When an O atom (bonded to 1 Ga and 2 Zn; 2.37 Å from the defect) at interstitial H (charge +1; as a hydroxyl; nearest metals In at 2.6 Å, In at 2.7 Å, Zn at 2.8 Å, Zn at 3.0 Å and In at 3.1 Å) in amorphous InGaZnO4 of low density (5.53 g/cm³) is calculated with HSE06 on r2SCAN geometries (remark: such values missed their lab check; a learned potential made the glass), the quadrupole coupling C_Q of ¹⁷O is 5.15 MHz.
We ran transition-state theory on HSE06-D3(BJ)//r2SCAN+rVV10 on the reaction Hf(NMe2)4 → Hf(NMe2)3* + NMe2* (Hf(NMe2)4 = tetrakis(dimethylamido)hafnium) on adsorbate-free amorphous HfO2 (10 Pa gas pressure, 1.19 nm² cell) (remark: r2SCAN+rVV10 missed its lab check on sticking probabilities; one patch of a glass that a learned potential made; other bonds change too) and found that its log10 of the reverse rate constant in s⁻¹ (250 °C) is 2.1 and its log10 of the reaction probability per collision (250 °C) is 0.0.
When an O vacancy holding one H in amorphous In-Zn oxide (In:Zn = 1:5) (mean over sites, Fermi level at the conduction band minimum, against ½O2 and ½H2) is calculated with HISS (remark: a learned potential made the glass; not checked against measurements; some of its traps are shallow in r2SCAN, and may ionise in a larger cell), the formation energy (charge -1) is 4.53 eV.
We ran r2SCAN on r2SCAN+rVV10 geometries on a C atom (in C9H24HfN3; bonded to 3 H and C; one of 3 alike) of the adsorbed product of the step O-H* + Hf(NEtMe)4 → O-Hf(NEtMe)3* + HNEtMe on hydroxylated bixbyite In2O3(111), with 3.4 bridging OH per nm² (coverage 0.56 per nm²) (remark: the product may have lower forms) and found that its Bader charge of C (ground state) is 0.02 e, its Bader charge of C (with the core hole, counting its charge) is -1.11 e, its adsorbate's gain of Bader electrons with the core hole (which overstates the charge transfer) is 0.12 and its range of the initial-state C 1s shifts over the like atoms (highest less lowest) is 0.50 eV.
We ran r2SCAN+rVV10 on the reaction O-[C4H12NSi]* + Hf(NMe2)4 → O-Hf(NMe2)3* + [C4H12NSi]NMe2 (Hf(NMe2)4 = tetrakis(dimethylamido)hafnium) at a full inhibitor layer of bis(dimethylamino)dimethylsilane (bound by SiMe2(NMe2)2 + H* → SiC4H12N* + C2H7N; 1.8 per nm²), less one molecule per cell, on amorphous Al2O3 with 7.2 OH/nm² (1.11 nm² supercell) (remark: not checked against measurements; crowded by its periodic images; from a constrained structure, not a true saddle; one patch of a glass that a learned potential made; the slab has a lower form) and found that its activation barrier (from the adsorbed state) is 1.55 eV.
We ran HSE06+rVV10 on r2SCAN+rVV10 geometries on one Ir atom on a freestanding ML h-BN membrane with a single B-site vacancy (V_B) (as adsorbed, periodic sheet model with 71 atoms) and found that its highest filled level relative to the vacuum (on the atom's side) is -5.61 eV and its lowest empty level relative to the vacuum (on the atom's side) is -2.25 eV.
We ran CCSD(T)//PBE0-D3(BJ) on the gas-phase reaction ZnI2 + HF → ZnFI + HI (remark: not checked against measurements) and found that its reaction enthalpy at 298 K is 83.4 kJ/mol.
When individual Li atom on a free-standing 1H-MoSe2 monolayer in which O occupies one Se site of the upper Se plane (adsorbed state reached from the upper face, periodic substrate layer of 81 atoms) is calculated with HSE06+rVV10 on r2SCAN+rVV10 geometries (remark: the spin state depends on the k-mesh), the highest filled level relative to the vacuum (on the atom's side) is -4.03 eV and the lowest empty level relative to the vacuum (on the atom's side) is -3.67 eV.
When the reaction OH(surface) + HBr(g) → Br(surface) + H2O(g) on hydroxylated β-Ga2O3(010), with 5.8 terminal OH and 5.8 bridging OH per nm², after replacing 2.9 OH per nm² by Br (1.37 nm² cell) is calculated with r2SCAN+rVV10 (remark: not checked against measurements), the mean reaction energy (from zero up to this coverage) is -0.69 eV and the mean reaction energy (from 0.7 per nm² up to this coverage) is -0.68 eV.
We ran HSE06 on an O vacancy with added S near the interface of amorphous SiO2 on amorphous InGaZnO4 (model 2) (2.3 Å into the amorphous InGaZnO4 from interface 1) (remark: one site in one model; one charge is only metastable; the glass itself may hold the carrier; includes a wider rearrangement of the stack; this method missed its lab check) and found that its transition level above valence band of amorphous InGaZnO4 (+2/+1) is 2.67 eV.
We ran r2SCAN+rVV10 on a coherent epitaxial W film on Ta(110) and found that its biaxial misfit strain (positive if stretched) (against its own bcc (110)) is 4.2 %.
When one HCl molecule in amorphous SiO2 with one OH group per six Si atoms (Si36O75H6 model) (most favorable site in one cell, center to nearest glass atom 3.1 Å before insertion, shortest contact after insertion 1.87 Å for H–O) is calculated with r2SCAN+rVV10 (remark: not checked against measurements; the glass is a bond-switching model), the solution energy (from the free gas, negative if bound) is -0.43 eV and the zero-point correction to the solution energy is 0.05 eV.
We ran ωB97M-V//ωB97X-D3(BJ) on ion-pair production in the gas phase (e + Mo(CO)2(N2) → N2⁺ + Mo(CO)2⁻ + e) (remark: not checked against measurements; unsure, as CCSD(T) disagrees) and found that its thermochemical threshold energy at 0 K is 16.00 eV.
When gaseous ZnEt(OSiMe3) (name: ethyl(trimethylsiloxo)zinc) is calculated with ωB97M-V without VV10//ωB97X-D3(BJ), the dipole moment is 1.63 D.
When a vacancy of Ge next to a vacancy of Ge in diamond-cubic Ge in Fd-3m (at the measured lattice, charge -1, spin 1/2, about Cs symmetry, nucleus: Ge with 3 Ge at 2.47 to 2.54 Å, 4.49 Å from the atom with the most spin, mean of 2 alike) is calculated with HSE06 (remark: this charge is never the stable one; may be spin-contaminated; the isotropic part lacks core polarization), the principal ⁷³Ge hyperfine value (smallest in size) is -21.7 MHz, the principal ⁷³Ge hyperfine value (middle in size) is -22.6 MHz and the principal ⁷³Ge hyperfine value (largest in size) is -25.2 MHz.
When the gas-phase dissociative ionization e⁻ + n-C5H12 → nPr⁺ (rearranged) + C2H5 + 2 e⁻ (parent molecule: pentane) is calculated with CCSD(T)//ωB97X-D3(BJ), the thermochemical threshold energy at 0 K is 11.01 eV.